Computed values

compound & symmetry & case & functional & remark & result \\
\hline
gas-phase reaction BCl2(OiPr) → BCl2 + OiPr & - & - & a collision-limit estimate on PBE0-D3(BJ) & not checked against measurements & upper limit of log10 k∞ (k∞ in s⁻¹) at 200 °C -41.4; upper limit of log10 k∞ (k∞ in s⁻¹) at 300 °C -30.8; upper limit of log10 k∞ (k∞ in s⁻¹) at 400 °C -23.3 \\
clean Si(001)-(2×1) with one top-layer Sb neighbour that is not bonded to the reaction site, at the nearest like site & - & reaction AsH3(g) → AsH2* + H* (dissociative adsorption) at the two atoms of one dimer (bare Si and bare Si), slab model with a 2.36 nm² lateral cell & r²SCAN+rVV10 & - & transition-state interatomic distance of the As–Si bond made in the reaction 2.40 Å; transition-state interatomic distance of the H–Si bond made in the reaction 2.19 Å; d(As–H) at the TS (bond cleaved) 1.63 Å; lower bound on the TS imaginary frequency 830 cm^-1 \\
CH4(ads) on (Al,Ni)-terminated NiAl(110) with preadsorbed Al (12.8 nm⁻²) & - & slab area 0.94 × 10⁻¹⁴ cm² per cell & optB88-vdW//rev-vdW-DF2 & the same calculation in rev-vdW-DF2 missed its lab check on clean surfaces & adsorption energy E_ads (negative = bound) -0.15 eV; E_ads − E_ads(clean surface), positive if weaker 0.00 eV \\
ScRhSi2 & Pnma & r2SCAN-relaxed structure, b < a < c & LAK & - & ballistic conductance per unit area across the (111) plane 0.243 ×10¹⁵ S/m² \\